Computed values

Crystal, Space group, Theory, Average E_des (full H2 desorption) [eV per molecule], Relative mass loss Δm/m_0 on full H2 removal [%]
lithium magnesium aluminum hydride (LiMgAlH6), "P321, No. 150", DFT (r2SCAN), 0.63, 9.41
barium aluminum hydride (BaAl2H8), "R-3m, No. 166", DFT (r2SCAN), 0.62, 4.05
potassium magnesium hydride (K2Mg3H8), "C2/m, No. 12", DFT (r2SCAN), 1.10, 5.07
rubidium lithium ruthenium hydride (Rb2LiRuH6), "P-3m1, No. 164", DFT (r2SCAN), 1.20, 2.12
δ-NbH2, -, DFT (r2SCAN), 0.81, 2.12